Calculated properties

| compound | symmetry | system | method | remark | ΔEf [eV/atom] |
|---|---|---|---|---|---|
| VSn2Se6 | R-3 | sheet, 1 monolayer | r²SCAN+D3(BJ) | - | -0.40 |
| MoVS4 | C2/m | - | PET-MAD-S 1.6 (machine-learned potential) | doubtful: it includes the strain energy of another functional's geometry | -1.02 |
| MnRuNiGa | F-43m | - | OFR2 | doubtful: it includes the strain energy of another functional's geometry | -0.26 |
| ordered PuSb0.25P0.75 | Pm-3m | - | PBEsol | - | -1.05 |
| MgZrNi2 | Amm2 | - | r2SCAN | - | -0.24 |
| CaAuZn3 | Cmcm | - | r²SCAN-L | doubtful: it includes the strain energy of another functional's geometry | -0.38 |
| HfSbSe4 | C2/m | - | optB88-vdW | - | -0.76 |
| Nb3S4 | P63/m | - | PET-MAD-S 1.6 (machine-learned potential) | - | -1.34 |
| Hf2FeCo6 | C2/m | - | PBEsol | - | -0.27 |
| HfB12 | Fm-3m | - | r2SCAN | - | -0.19 |
| Ba3Mg6Pt3Ag2Au | Fmm2 | - | HSE06 | - | -0.59 |
| Tl4InBr5 | I4/m | - | r²SCAN+SOC | doubtful: it includes the strain energy of another functional's geometry | -0.94 |
| HfPo | P63/mmc | - | r²SCAN+SOC | doubtful: it includes the strain energy of another functional's geometry | -0.05 |
| Ti2Mo5CrN8 | P3m1 | - | revTPSS | doubtful: it includes the strain energy of another functional's geometry | -0.70 |
| VCdI4 | C2/m | sheet, 1 layer | LDA | doubtful: it includes the strain energy of another functional's geometry | -0.81 |
| PbBrI | Pnma | - | HSE06 | doubtful: it includes the strain energy of another functional's geometry | -0.91 |
| VCo3Ga2 | P4/mmm | - | r2SCAN | - | -0.14 |
| Ti8Si2CN3 | Cm | - | vdW-DF3-opt2 | doubtful: it includes the strain energy of another functional's geometry | -1.32 |
| NaAgGaAlO4 | I-4 | - | MACE-MPA-0 (machine-learned potential) | - | -2.01 |
| KTlHgSnTe4 | I222 | - | r2SCAN | - | -0.50 |
| Zr2CoGe | P21/m | - | r2SCAN | - | -0.60 |
| Co2PtNi6 | C2/m | - | PET-OMat-S (machine-learned potential) | - | -0.02 |
| Sn3Ge5C2 | Imm2 | - | rev-vdW-DF2 | - | 0.60 |
| Ta2V3Mo | R-3m | - | PET-OMAD-S (machine-learned potential) | - | -0.12 |